Formula  Symmetry  Functional  Result
NiCr3(PO4)6  P1, triclinic  r²SCAN+U  magnetisation μ0M 0.11 T; spin polarization at EF 100 %
YZnF6  Fm-3m, cubic  r²SCAN  magnetisation μ0M 0.086 T; spin polarization at EF -100 %
C11H15CuN3O5  P-1, triclinic  r²SCAN+rVV10  magnetisation μ0M 0.038 T
Rb3U2Ge2O11  P21/c, monoclinic  r²SCAN+U  magnetisation μ0M 0.036 T
NiRhP6  C2/m, monoclinic  r²SCAN  magnetisation μ0M 0.022 T; spin polarization at EF -5 %
ScMgSn  Pnma, orthorhombic  r²SCAN  magnetisation μ0M 0.074 T; spin polarization at EF 12 %
K2Cu3P4O12F4  P21/c, monoclinic  r²SCAN+U  magnetisation μ0M 0.036 T
RbK2UBr6  R3, rhombohedral  r²SCAN+U  magnetisation μ0M 0.084 T